When As1 Ti1 Zr1 (space group I4/mmm) is calculated with DFT (r2SCAN), the crystal density is 6.69 g cm⁻³, the energy relative to competing phases is -85 meV per atom, the cohesive energy per atom is 5.51 eV per atom and the N(EF) is 0.47 per eV per atom.